DFT results

* SiO2 on Si(001) (model 2), O atom (bonded to 2 Si at 1.62 Å with an angle of 171°; 2.2 Å from the defect's centre; 2.0 Å into the amorphous SiO2 from the interface) at an O vacancy (charge 0; 1.4 Å into the amorphous SiO2 from the interface) in a stack: r2SCAN ΔSCF on HSE06 geometries (remark: atoms' shifts narrowly missed their lab check; one small model of the interface) core-level O 1s binding-energy shift (relative to the same atom without the defect) -0.21 eV
* pyrrole adsorbed on bare θ-TaN(0001), ending in Ta, non-dissociative adsorption, θ = 1.12 nm⁻²: r2SCAN+rVV10 (remark: this method missed its lab check; the surface is metastable, as it has a lower form) adsorption energy (negative if bound) -3.82 eV
* HfZrO$_{4}$ (Pc), F on the O site complexed with a vacancy on the O sublattice, polar orthorhombic phase, Hf and Zr in alternate (001) planes, charge 0, spin 1/2, on the O site with 2 Hf and 1 Zr at a mean 2.11 Å and the O site with 2 Hf and 2 Zr at a mean 2.19 Å, about C1 symmetry, nucleus: Zr with 6 O at 2.07 to 2.25 Å, with the most spin: DD-PBE0 on HSE06 geometries (remark: hardly checked against measurements for such a metal; the orbital term is left out, and may be large; the isotropic part lacks core polarization) axial ⁹¹Zr hyperfine coupling b (A∥ = a + 2b) -9.24 MHz
* CH$_{2}$CCCHCHCH/IrAl(110) with mixed Al/Ir termination: rev-vdW-DF2 net Bader charge on the adsorbate -1.11 e, work function change on adsorption (one adsorbate per 1.02 nm²) -0.76 eV, highest harmonic wavenumber of the adsorbate 3095 cm-1
* fluorine-terminated m-HfO$_{2}$($\bar{1}$11) with a F surface density of 18.3 nm⁻², ligand transfer F* + SiCl4 → Cl* + SiFCl3, which hands Cl to a top Hf atom (originally bonded to 5 F and 3 O), 1.31 nm² surface cell: r2SCAN+rVV10 (remark: other bonds change too; the product has a lower form; the starting site has a lower form; the surface is metastable, as it has a lower form) zero-point correction to the reaction energy (from the separated reactants to the separated products) 0.01 eV
* gas-phase dissociative electron attachment e⁻ + SeMe(iPr) → SeMe⁻ + iPr: CCSD(T)//ωB97X-D3(BJ) (remark: not checked against measurements) thermochemical threshold energy at 0 K 0.84 eV
* InP (F$\bar{4}$3m), Ca_In at the (110) APB, after in-plane rigid-body translation from the ideal configuration, in the -1 charge state: r2SCAN (remark: not checked against measurements; the reference site may not be converged) segregation energy (on the site nearest the fault plane, negative if bound) 0.758 eV, segregation energy (on the lowest site near the fault, negative if bound) -0.181 eV
* elementary step Mo(NH$_{3}$)Br$_{4}$* → MoBr$_{4}$* + NH$_{3}$* on the Mo/N termination of β-Mo$_{2}$N(001): optB88-vdW//rev-vdW-DF2 (remark: the same calculation in rev-vdW-DF2 missed its lab check; no saddle was found on the path) energy of the proposed path's top above the adsorbed reactant 1.21 eV
* alpha-quartz SiO2 (P3221), Al on Si's site next to Ge on Si's site, charge 0, spin 1/2, about C1 symmetry, nucleus: Si with 4 O at 1.60 to 1.62 Å, 3.89 Å from the atom with the most spin: DD-PBE0 on HSE06 geometries (remark: HSE06, which gave the structure, may spread the hole too far; the isotropic part lacks core polarization) isotropic ²⁹Si hyperfine coupling a 2.50 MHz, axial ²⁹Si hyperfine coupling b (A∥ = a + 2b) -0.48 MHz
* ZrO$_{2}$:Y (18.8 cat%) in the monoclinic P21/c phase with compensating V_O on 4.69% of sites, zero external stress, random alloy modelled by one Zr$_{26}$Y$_{6}$O$_{61}$ SQS: r2SCAN+rVV10 (remark: not checked against measurements) Hill bulk modulus 173 GPa, Hill shear modulus 82 GPa
* hydroxylated MgO(111) surface with 13.1 bridging OH groups per nm², O atom (in C2F3O2; bonded to C, and to 3 Mg of the surface) of the adsorbed product of the step OH* + CF3COOH → O2CCF3* + H2O, surface coverage 1.09 nm⁻²: PBEsol ΔSCF on r2SCAN+rVV10 geometries (remark: its lab check passed, but had no case like this; the product may have lower forms) core-level O 1s binding energy (from the vacuum level of the adsorbate-free surface, calibrated to one measured line) 535.69 eV, core-level O 1s binding-energy shift (relative to the substrate's own line) 3.32 eV
* bare Si(100), with buckled dimers (p(2×2)), Hf atom (in C9H17HfN2; bonded to 2 N and 5 C, and to 2 Si of the surface) of the adsorbed product of the step HfCp(NMe2)3 → Hf(C5H5)(NMe2)2* + NMe2*, coverage 0.85 per nm²: HSE06 ΔSCF on r2SCAN+rVV10 geometries (remark: its lab check passed, but had no case like this; its calibration, in a metal, may not carry over; the product may have lower forms; less sure, as electrons probably drifted into a level that the hole pulls down; less sure for a transition metal in a compound) core-level Hf 4f7/2 binding energy (from the vacuum level of the adsorbate-free surface, calibrated to one measured line) 21.02 eV